Computed values

| compound | case | theory | remark | result |
|---|---|---|---|---|
| S_Mo defect 3.1 Å beneath the Si-terminated surface of tetragonal MoSi2(112) | S displaced from the lattice site after relaxation | r2SCAN+rVV10 on rescaled rev-vdW-DF2 geometries | the same calculation in rev-vdW-DF2 missed its lab check on pure metals | substitution energy (S taken from gaseous H2S minus H2, Mo returned to solid Mo) 4.39 eV; segregation energy (from the like site 5.0 Å deep, negative if this site is favored) -0.93 eV |
| substitutional Cl at a site 4.1 Å below the Cu(111) surface | - | RPBE on rescaled rev-vdW-DF2 geometries | the same calculation in rev-vdW-DF2 missed its lab check on pure metals | substitution energy (Cl taken from gaseous HCl minus ½ H2, Cu returned to solid Cu) 2.66 eV |
| B_Sc in Al3Sc(111) (Al/Sc-terminated, site depth 2.6 Å) | B displaced from the lattice site after relaxation | r2SCAN+rVV10 on rescaled rev-vdW-DF2 geometries | the same calculation in rev-vdW-DF2 missed its lab check on pure metals | substitution energy (B taken from gaseous BH3 minus 3/2 H2, Sc returned to solid Sc) 2.65 eV; segregation energy (from the like site 4.9 Å deep, negative if this site is favored) -0.48 eV |
| single Ag_Ru defect on a site 3.9 Å under the stepped (10-15) surface of Ru | - | RPBE on rescaled rev-vdW-DF2 geometries | the same calculation in rev-vdW-DF2 missed its lab check on pure metals | substitution energy (Ag taken from solid Ag, Ru returned to solid Ru) 1.74 eV |
| substitutional Al at the Ni site 3.8 Å below the Si-terminated NiSi2(111) surface | - | rev-vdW-DF2 | this method missed its lab check on pure metals; metastable, as a structure with a displaced host atom lies lower | substitution energy (Al taken from solid Al, Ni returned to ferromagnetic solid Ni) 2.84 eV |
| CoSi(100) slab with one Ag atom substituted at the Co site 4.3 Å below its Co/Si-terminated surface | - | RPBE on rescaled rev-vdW-DF2 geometries | the same calculation in rev-vdW-DF2 missed its lab check on pure metals; the clean slab may be magnetic | substitution energy (Ag taken from solid Ag, Co returned to ferromagnetic solid Co) 2.90 eV |
| Ta in place of one Ir atom 4.6 Å below the stepped Ir(211) surface | - | rev-vdW-DF2 | this method missed its lab check on pure metals | substitution energy (Ta taken from solid Ta, Ir returned to solid Ir) -2.00 eV |
| Hf_Ir in IrAl(110) (Al/Ir-terminated, site depth 2.3 Å) | - | r2SCAN+rVV10 on rescaled rev-vdW-DF2 geometries | the same calculation in rev-vdW-DF2 missed its lab check on pure metals | substitution energy (Hf taken from solid Hf, Ir returned to solid Ir) 0.69 eV; segregation energy (from the like site 4.4 Å deep, negative if this site is favored) -1.58 eV |
| NiAl(110) slab with one W atom substituted at the Al site 2.1 Å below its Al/Ni-terminated surface | - | BEEF-vdW on rescaled rev-vdW-DF2 geometries | the same calculation in rev-vdW-DF2 missed its lab check on pure metals | substitution energy (W taken from solid W, Al returned to solid Al) 2.06 eV; segregation energy (from the like site 4.2 Å deep, negative if this site is favored) -0.38 eV |
| single Ta_Rh defect on a site 2.2 Å under the stepped (211) surface of Rh | - | BEEF-vdW on rescaled rev-vdW-DF2 geometries | the same calculation in rev-vdW-DF2 missed its lab check on pure metals | substitution energy (Ta taken from solid Ta, Rh returned to solid Rh) -2.35 eV; segregation energy (from the like site 4.5 Å deep, negative if this site is favored) -0.47 eV |
| C54-TiSi2(111) slab with one Ni atom substituted at the Ti site 1.8 Å below its Si-terminated surface | indices refer to a cell with a < b < c | RPBE on rescaled rev-vdW-DF2 geometries | the same calculation in rev-vdW-DF2 missed its lab check on pure metals; the clean surface is partly reconstructed | substitution energy (Ni taken from ferromagnetic solid Ni, Ti returned to solid Ti) 1.57 eV; segregation energy (from the like site 4.7 Å deep, negative if this site is favored) -0.34 eV |
| Ru in place of one Co atom 0.7 Å below the Si-terminated CoSi2(111) surface | - | BEEF-vdW on rescaled rev-vdW-DF2 geometries | the same calculation in rev-vdW-DF2 missed its lab check on pure metals; the thin clean slab is slightly more stable with its upper planes slid | substitution energy (Ru taken from solid Ru, Co returned to ferromagnetic solid Co) 0.38 eV |
| substitutional P at a site 2.5 Å below the Mo(111) surface | - | rev-vdW-DF2 | this method missed its lab check on pure metals | substitution energy (P taken from gaseous PH3 minus 3/2 H2, Mo returned to solid Mo) -0.03 eV; segregation energy (from the like site 5.2 Å deep, negative if this site is favored) -0.01 eV |
| single Br-for-W substitution 3.1 Å under the terminating Si plane of tetragonal WSi2(112) | Br relaxes off the site | r2SCAN+rVV10 on rescaled rev-vdW-DF2 geometries | the same calculation in rev-vdW-DF2 missed its lab check on pure metals; metastable, as a structure with a displaced host atom lies over 1 eV lower | substitution energy (Br taken from gaseous HBr minus ½ H2, W returned to solid W) 6.26 eV |
| Cu_Si in NiSi(111) (Ni/Si-terminated, site depth 4.9 Å) | b < a < c setting | BEEF-vdW on rescaled rev-vdW-DF2 geometries | the same calculation in rev-vdW-DF2 missed its lab check on pure metals | substitution energy (Cu taken from solid Cu, Si returned to solid Si) 1.10 eV |
| substitutional Hf at a top-layer Al site of the Al/Co-terminated CoAl(110) surface | - | r2SCAN+rVV10 on rescaled rev-vdW-DF2 geometries | the same calculation in rev-vdW-DF2 missed its lab check on pure metals; the slab may have a lower magnetic state | substitution energy (Hf taken from solid Hf, Al returned to solid Al) -0.03 eV; segregation energy (from the like site 4.1 Å deep, negative if this site is favored) -0.80 eV |
| Ge_Ni in FM Ni(111) (site depth 2.0 Å) | - | rev-vdW-DF2 | this method missed its lab check on pure metals | substitution energy (Ge taken from solid Ge, Ni returned to ferromagnetic solid Ni) -0.85 eV; segregation energy (from the like site 4.0 Å deep, negative if this site is favored) -0.02 eV |
| Cu in place of one Ru atom 2.1 Å below the Al/Ru-terminated RuAl(110) surface | - | r2SCAN+rVV10 on rescaled rev-vdW-DF2 geometries | the same calculation in rev-vdW-DF2 missed its lab check on pure metals; the slab may have a lower magnetic state | substitution energy (Cu taken from solid Cu, Ru returned to solid Ru) 0.21 eV; segregation energy (from the like site 4.2 Å deep, negative if this site is favored) -0.09 eV |
| Ge in place of one Ni atom in the top plane of the Ni-terminated δ-Ni2Si(100) surface | axes b < a < c | r2SCAN+rVV10 on rescaled rev-vdW-DF2 geometries | the same calculation in rev-vdW-DF2 missed its lab check on pure metals; the clean slab may be magnetic | substitution energy (Ge taken from solid Ge, Ni returned to ferromagnetic solid Ni) -0.29 eV |
| I_Rh in RhAl(110) (Al/Rh-terminated, site depth 4.3 Å) | - | RPBE on rescaled rev-vdW-DF2 geometries | the same calculation in rev-vdW-DF2 missed its lab check on pure metals | substitution energy (I taken from gaseous HI minus ½ H2, Rh returned to solid Rh) 7.31 eV |